DFT results

La$_{12}$Co$_{6}$Sn in Im$\bar{3}$, No. 204 by r²SCAN -> magnetization 0.012 T, electron spin polarisation at ε$_{F}$ -1 %
Sc8RhAg2 in C2/m by r²SCAN -> magnetization 0.041 T, electron spin polarisation at ε$_{F}$ 39 %
Sc$_{3}$Co$_{8}$Sn in P3m1, No. 156 by r²SCAN -> magnetization 0.79 T, electron spin polarisation at ε$_{F}$ -68 %
Bi11Co2O20 in P1 by r²SCAN+U -> magnetization 0.022 T
CsGd(SO$_{4}$)$_{2}$ in R32, No. 155 by r²SCAN -> magnetization 0.40 T
U$_{3}$CrSb$_{5}$ in P6$_{3}$/mcm, No. 193 by r²SCAN -> magnetization 0.56 T, electron spin polarisation at ε$_{F}$ 70 %
RbBe$_{2}$PuCl$_{8}$ in R$\bar{3}$, No. 148 by r²SCAN+U -> magnetization 0.19 T
Fe$_{3}$RhPt$_{4}$ in Pmma, No. 51 by r²SCAN -> magnetization 1.19 T, electron spin polarisation at ε$_{F}$ -16 %
Nb$_{3}$CrGa$_{2}$C$_{2}$ in P3m1, No. 156 by r²SCAN -> magnetization 0.24 T, electron spin polarisation at ε$_{F}$ 16 %
GaCrV$_{2}$O$_{6}$ in R3, No. 146 by r²SCAN+U -> magnetization 0.12 T
La$_{5}$FePb$_{3}$ in P6$_{3}$/mcm, No. 193 by r²SCAN -> magnetization 0.041 T, electron spin polarisation at ε$_{F}$ -76 %
K$_{3}$Ce$_{2}$TiSe$_{6}$ in C2/m, No. 12 by r²SCAN+rVV10 -> magnetization 0.10 T
NaPdTeO$_{6}$ in P$\bar{3}$1c, No. 163 by r²SCAN -> magnetization 0.10 T, electron spin polarisation at ε$_{F}$ -100 %
Ni2FeSnO6 in R3 by r²SCAN+U -> magnetization 0.23 T, electron spin polarisation at ε$_{F}$ -100 %
Cr2FeAl in F-43m by r²SCAN -> magnetization 0.23 T
Y$_{4}$Mg$_{7}$Ge$_{6}$ in C2/m, No. 12 by r²SCAN -> magnetization 0.023 T, electron spin polarisation at ε$_{F}$ 15 %
YPuO$_{4}$ in P4/mmm, No. 123 by r²SCAN+U -> magnetization 0.47 T
CdPtRh$_{2}$O$_{6}$ in Cmmm, No. 65 by r²SCAN -> magnetization 0.15 T, electron spin polarisation at ε$_{F}$ -62 %
HgNpSnBr$_{6}$ in P312, No. 149 by r²SCAN+rVV10 -> magnetization 0.10 T
La$_{6}$Al$_{7}$ in R$\bar{3}$m, No. 166 by r²SCAN -> magnetization 0.017 T, electron spin polarisation at ε$_{F}$ 3 %
NpOS in P4/nmm, No. 129 by r²SCAN -> magnetization 0.71 T, electron spin polarisation at ε$_{F}$ 100 %
La$_{8}$PtP$_{3}$Te$_{4}$ in R$\bar{3}$m, No. 166 by r²SCAN+rVV10 -> magnetization 0.043 T, electron spin polarisation at ε$_{F}$ -26 %
EuHf$_{2}$N$_{3}$ in P$\bar{3}$m1, No. 164 by r²SCAN -> magnetization 1.04 T, electron spin polarisation at ε$_{F}$ 15 %
C26H38N4NiO4 in P-1 by r²SCAN+rVV10 -> magnetization 0.039 T